Simulation summary

| compound | space group | case | method | remark | result |
|---|---|---|---|---|---|
| NiIn2Te4 | I-4 | neutral Ni-on-In antisite (site 1 of 2), 35-atom cell | r²SCAN | - | density of states within about 0.4 eV of the Fermi level 0.744 states/eV per atom |
| Hf6NbC7 | R-3m, No. 166 | neutral vacancy on the C sublattice (VC) (site 4 of 4), periodic cell with 42 atoms | r²SCAN | - | density of states within about 0.4 eV of the Fermi level 0.195 states/eV per atom |
| Ca2AgCu3Sn4 | P-4m2, No. 115 | neutral vacancy on the Ca sublattice (VCa), periodic cell with 30 atoms | GGA-PBEsol | - | density of states within about 0.4 eV of the Fermi level 0.436 states/eV per atom |
| Pd7Al | Fm-3m, No. 225 | neutral vacancy on the Pd sublattice (VPd) (next to 2 Al and 10 Pd), periodic cell with 32 atoms | HSE | - | density of states within about 0.4 eV of the Fermi level 0.723 states/eV per atom |
| Y5ScSiSe3S2 | Cm, No. 8 | - | GGA-PBEsol | - | density of states within about 0.4 eV of the Fermi level 0.387 states/eV per atom |
| Ta2Pd | P4/nmm | neutral B interstitial, 24-atom cell | HSE | - | density of states within about 0.4 eV of the Fermi level 0.602 states/eV per atom |
| Ti2V2GeSi | P4mm, No. 99 | W on the vanadium site (W_V), site fraction 1/8 | optB86b-vdW | - | density of states within about 0.4 eV of the Fermi level 0.592 states/eV per atom |
| HfTiZr4N2 | C2/m, No. 12 | - | optB88-vdW | - | density of states within about 0.4 eV of the Fermi level 0.702 states/eV per atom |
| Mg14AgIn | P4/mmm, No. 123 | neutral vacancy on the Mg sublattice (VMg) (site 3 of 5), periodic cell with 32 atoms | r2SCAN+rVV10 | - | density of states within about 0.4 eV of the Fermi level 0.408 states/eV per atom |
| CaPd4Al6 | P-6m2 | - | r²SCAN | - | density of states within about 0.4 eV of the Fermi level 0.326 states/eV per atom |
| YCu2O4 | C2/c, No. 15 | - | TM | doubtful: the cells may differ in a second way, such as a distortion that only some of them made, so their differences needn't come from the stated change | density of states within about 0.4 eV of the Fermi level 0.283 states/eV per atom; spin polarisation near the Fermi level 59.02 %; largest spin moment on one atom 0.310 μB |
| Mg3Zn8Al | R3m | Ca substituting for Mg (next to 1 Al, 3 Mg and 12 Zn), 8.33% Ca | HSE | doubtful | density of states within about 0.4 eV of the Fermi level 0.252 states/eV per atom |
| G-phase Ti6Ni7Al16 | - | neutral vacancy on the Ni sublattice (VNi) (site 1 of 2), periodic cell with 29 atoms | BEEF-vdW | - | density of states within about 0.4 eV of the Fermi level 0.503 states/eV per atom |
| paramontroseite VO2 | - | Cl on the O site (Cl_O) (site 1 of 2), site fraction 1/16 | r2SCAN+rVV10 | - | density of states within about 0.4 eV of the Fermi level 0.397 states/eV per atom; spin polarisation near the Fermi level 99.77 %; net spin moment of the cell 9 μB; largest spin moment on one atom 1.361 μB |
| Ti2TaB6 | P-31m, No. 162 | neutral antisite Ta on the Ti sublattice (TaTi), periodic cell with 54 atoms | rMS-RPBEl | - | density of states within about 0.4 eV of the Fermi level 0.222 states/eV per atom |
| HfRuGa5 | P4/mmm, No. 123 | - | DFT-LDA | - | density of states within about 0.4 eV of the Fermi level 0.361 states/eV per atom |